Formula	Space group	Case	Functional	Remark	Result
monoclinic lanthanum lutetium arsenide La5LuAs6	C2/m	-	DFT-PBEsol	-	formation enthalpy -1.50 eV atom⁻¹
tetragonal AgLa2LiO2Te2	P-4m2	-	EV93	-	computed electronic band gap 2.08 eV
tetragonal magnesium silver hafnium selenide MgAg2HfSe4	I-4	-	r2SCAN+D3(BJ)	-	electron effective mass 0.66 mₑ
monoclinic niobium lead oxide Nb2PbO6	C2/c	-	GW (G0W0@HSE06)	-	computed minimum direct band gap 4.671 eV
tetragonal Ag2Cu2GaInSc2	P-4m2	-	DFT-r2SCAN	-	computed electronic band gap 0.00 eV
cubic U-Al compound UAl2	Fd-3m	-	DFT-PBEsol	-	volume per atom 18.4 Å³ per atom
rhombohedral GeNiO3	R-3	ordered R-3 structure with 25% unlike-atom pairs	r2SCAN+rVV10	-	computed electronic band gap 2.65 eV
trigonal SSe7Sn2Ti2	P3m1	-	r2SCAN+D3(BJ)	-	average DOS within approximately ±0.4 eV of the Fermi level 0.413 states/eV per atom
trigonal CoO6P2	P-31m	-	optPBE-vdW	not the ground state	shear modulus (VRH average) 103.0 GPa; E_Hill 260.5 GPa; elastic modulus C11 462.1 GPa; elastic modulus C12 167.9 GPa; elastic modulus C13 69.84 GPa; elastic modulus C33 242.3 GPa
tetragonal barium yttrium cobalt oxide BaYCo2O5	P4/mmm	ferromagnetic (001) planes stacked antiferromagnetically	MGGAC	-	computed electronic band gap 0.00 eV
tetragonal Sc-In-Sn compound Sc5In4Sn	P4/mmm	fixed Sc5In4Ga cell	DFT-r2SCAN	-	mean NN distance 3.091 Å; average nearest-neighbor distance at the 12-coordinate Sn site 3.133 Å
tetragonal Mo-W-Al compound Mo5W4Al	P4/mmm	fixed Ta5W4Al cell	EAM (force field)	-	shear modulus (VRH average) 88.05 GPa; E_Hill 223.3 GPa; elastic modulus C11 367.4 GPa; elastic modulus C12 143.5 GPa; elastic modulus C13 106.9 GPa; elastic modulus C33 154.2 GPa
rhombohedral PtSe3Te3W2	R3	-	rev-vdW-DF2	-	average DOS within approximately ±0.2 eV of the Fermi level 0.723 states/eV per atom
orthorhombic Mn-Cu-In compound Mn6Cu2In	Immm	-	DFT-PBEsol	not the ground state; doubtful	formation enthalpy 0.20 eV atom⁻¹
rhombohedral tin zinc telluride Sn3Zn2Te5	R-3m	-	DFT-PBEsol	-	volume per atom 27.4 Å³ per atom
monoclinic gold tin antimonide AuSnSb	C2	-	TM	doubtful: it relaxed to a cell whose proportions differ from the given one's by over 8%	computed electronic band gap 0.00 eV
monoclinic gold bismuth telluride AuBiTe	C2/c	(001) plane strained biaxially by +0.8%	DFT-HSE06	-	computed minimum direct band gap 0.834 eV; strain energy Es 0.680 meV atom⁻¹; ⟨σ∥⟩ (tension positive) 0.506 GPa
rhombohedral Ga3In2N4Sb	R3m	-	DFT-HSE06	-	computed electronic band gap 0.00 eV
trigonal potassium palladium nickel hydride K2PdNiH6	P-3m1	-	DFT-PBEsol	-	volume per atom 13.4 Å³ per atom
Ru3In2B2	Cmmm	-	optB88-vdW	-	formation enthalpy 0.04 eV atom⁻¹
cubic CdO6SrTaY	F-43m	-	SCAN+rVV10	-	computed electronic band gap 2.45 eV
Pb2CdSnS4	R3m	-	MS-B86bl	-	hole effective mass (harmonic mean over directions) 0.337 mₑ
tetragonal Cl5Na2SbY2	I4/mmm	1 GPa	r2SCAN+D3(BJ)	-	volume per atom 28.2 Å³ per atom
tetragonal magnesium copper oxide Mg7CuO8	P4/mmm	-	DFT-PBEsol	-	K0 163 GPa
rhombohedral Sr-Pt-Ag compound Sr2PtAg	R3m	-	DFT-PBEsol	-	lowest ω_opt(Γ) (< 0 if imaginary) 64.09 cm-1
trigonal C6Si3Ta2W	P3m1	-	DFT-PBEsol	-	formation enthalpy 0.06 eV atom⁻¹
monoclinic Nb-Co compound Nb2Co7	C2/m	+1.6% biaxial strain in (100), no Poisson relaxation	DFT-PBEsol	doubtful	strain energy Es 8.239 meV atom⁻¹
GaBNP	C2/m	-	rev-vdW-DF2	doubtful	hole effective mass (harmonic mean over directions) 0.455 mₑ
TiTaFeCo	F-43m	-3% biaxial strain in the (001) plane	MACE-MPA-0 (machine-learned potential)	-	volume per atom 13.5 Å³ per atom
rhombohedral graphite (C)	R-3m	+1.2% uniaxial strain along [1-100]	r2SCAN+rVV10	-	strain energy Es 4.028 meV atom⁻¹; axial stress under uniaxial loading (tensile positive) 12.51 GPa
trigonal ordered Rb0.5K2.5As	P3m1	-	MACE-MPA-0 (machine-learned potential)	-	elastic modulus C44 6.72 GPa; VRH Poisson's ratio 0.271; longitudinal acoustic velocity (polycrystalline average) 3.339 km/s; speed of sound (shear waves, polycrystal) 1.873 km/s; θD from elastic constants 183.4 K
Ti3NbO8	Cmmm	-	DFT-PBEsol	-	computed electronic band gap 0.00 eV